Computed values

Crystal & Space group & Theory & Mean nearest-neighbour (NN) distance of ruthenium for a coordination number of 8 [Å] \\
\hline
Fe₃RuCoNi₂ & #38 & r²SCAN & 2.518 \\